Simulation summary

hybrid DFT (HSE06) gives rhombohedral Zn3Cd2SSe4 (R3m) a computed minimum vertical band gap of 1.840 eV. DFT-PBEsol predicts that orthorhombic Zn4CdSTe4 (Imm2) has a cell volume per atom of 27.1 A^3/atom. PBEsol+DMFT gives LiLaCoCu (C2) a computed VBM–CBM gap of 0.00 eV. MACE-MPA-0 (machine-learned potential) predicts that ZnIn2SnO6 (R3) has a GH of 53.52 GPa, a VRH Young's modulus of 142.4 GPa, an elastic stiffness constant C11 of 248.4 GPa, an elastic stiffness constant C12 of 126.1 GPa, an elastic stiffness constant C13 of 85.36 GPa and an elastic stiffness constant C33 of 191.4 GPa. MACE-MPA-0 (machine-learned potential) predicts that orthorhombic Hg4SSe2Te (Pmm2) (on the lattice of Cd4SSe2Te) (remark: without LO-TO splitting) has a top zone-centre optical mode of 212 cm-1. DFT (r2SCAN) gives Al4SbBi3 (P-43m) a lowest zone-centre optic mode frequency (negative when imaginary) of 47.54 cm-1. HSE06+D3(BJ) gives triclinic CF5NS2 (P-1) (remark: without LO-TO splitting) a top zone-centre optical mode of 2013 cm-1. r2SCAN+rVV10 gives Bi4Te4SeS (P2/m) a cell volume per atom of 32.4 A^3/atom. hybrid DFT (HSE06) predicts that cubic InLa3S (Pm-3m) has an electronic DOS in a window of about ±0.2 eV centered on the Fermi energy of 0.433 states/eV per atom, a GH of 30.59 GPa, a VRH Young's modulus of 77.57 GPa, an elastic stiffness constant C11 of 138.4 GPa, an elastic stiffness constant C12 of 14.38 GPa and an elastic stiffness constant C44 of 18.24 GPa. DFT-PBEsol predicts that CoMo (Pm-3m) (remark: not the ground state) has a total magnetic moment per atom of 0.93 Bohr magnetons per atom. DFT-PBEsol predicts that monoclinic Pd4Y3LaO10 (Pm) has a static dielectric constant of 19.0. PET-OMat-S (machine-learned potential) predicts that tetragonal AlPd2LaMg (I-4m2) has a GH of 13.19 GPa, a VRH Young's modulus of 37.50 GPa, an elastic stiffness constant C11 of 89.03 GPa, an elastic stiffness constant C12 of 73.06 GPa, an elastic stiffness constant C13 of 72.98 GPa and an elastic stiffness constant C33 of 103.0 GPa. PET-MAD-S 1.6 (machine-learned potential) gives tetragonal AuSrSi (I-4m2) a formation energy per atom of -0.69 eV/atom. TM gives trigonal TiSi2C3 (P3m1) (remark: doubtful) an electron effective mass of 0.84 m_e. r2SCAN+D3(BJ)-ATM predicts that KICl2 (P63/mmc) has an orientationally averaged electronic relative permittivity εr,∞ of 2.644, a n_avg (long-wavelength limit, mean over directions) of 1.626 and a birefringence n∥ − n⊥ relative to the optic axis of 0.479. DFT (r2SCAN) predicts that trigonal WVCN (P3m1) (-0.8% uniaxial strain along [11-20]) has a cell volume per atom of 9.5 A^3/atom. DFT (LDA) predicts that trigonal Zn5MgS3Se3 (P3m1) (+1.2% biaxial strain in the (0001) plane) has a computed VBM–CBM gap of 1.43 eV. PET-OMat-S (machine-learned potential) gives ScTaAl4 (F-43m) a lowest zone-centre optic mode frequency (negative when imaginary) of 126.2 cm-1. SevenNet-l3i5 (machine-learned potential) gives cubic ZnK2MgF6 (Fm-3m) (remark: without LO-TO splitting) a top zone-centre optical mode of 493 cm-1. MS1 gives monoclinic Al3CuNi2 (P2/m) an electronic DOS in a window of about ±0.4 eV centered on the Fermi energy of 0.297 states/eV per atom. PET-OMAD-S (machine-learned potential) predicts that MgTi5 (P-6m2) (at 15 GPa) (remark: without LO-TO splitting) has a top zone-centre optical mode of 352 cm-1. revPBE0 gives tetragonal Ba2SeTe (P4/mmm) a cell volume per atom of 41.2 A^3/atom. PET-OMat-S (machine-learned potential) predicts that hexagonal AuSrAs (P63/mmc) (remark: without LO-TO splitting) has a top zone-centre optical mode of 150 cm-1. DFT (r2SCAN) gives Hf2AlSi2 (C2/m) an electronic DOS in a window of about ±0.4 eV centered on the Fermi energy of 0.385 states/eV per atom. DFT (r2SCAN) gives tetragonal Pt2ScYMg (I-4m2) (remark: without LO-TO splitting) a top zone-centre optical mode of 345 cm-1. PET-OMat-S+D3(BJ) (machine-learned potential) predicts that orthorhombic GaAlBaSe4 (Ama2) (+3% uniaxial strain along [001], other dimensions held) has an E_strain of 5.860 meV per atom and a σ_uniaxial (tensile > 0) of 2.169 GPa. DFT-PBEsol predicts that LaV2CoIr (Cmcm) has an electronic DOS in a window of about ±0.2 eV centered on the Fermi energy of 0.789 states/eV per atom, a GH of 49.98 GPa, a VRH Young's modulus of 134.6 GPa, a ν (Hill average) of 0.346, a longitudinal acoustic velocity (polycrystalline average) of 4.722 km/s and a transverse elastic wave velocity in the polycrystal of 2.289 km/s. DFT (r2SCAN) predicts that Sr2IrNiO6 (Fm-3m) has a largest normal-mode wavenumber at the simulation cell's Brillouin-zone center of 771.8 cm-1 and a maximum site-projected spin moment of 1.781 Bohr magnetons. DFT (r2SCAN) predicts that trigonal Sn7Ge3PbSi (P3m1) (at 1.5 GPa) has a computed VBM–CBM gap of 0.00 eV. DFT-PBEsol gives orthorhombic HgPbTe2 (Pmn21) (at 1 GPa) a lowest zone-centre optic mode frequency (negative when imaginary) of 19.83 cm-1. hybrid DFT (HSE06) predicts that Cu2GeS2Se (Imm2) (+1% biaxial strain in the (001) plane) has an E_strain of 1.106 meV per atom and a mean in-plane stress σ∥ (positive = tensile) of 0.897 GPa. DFT (r2SCAN) predicts that orthorhombic AlNiZr2 (Pmm2) has an electronic DOS in a window of about ±0.2 eV centered on the Fermi energy of 0.910 states/eV per atom and a ⟨vF⟩ of 2.127 10⁵ m/s.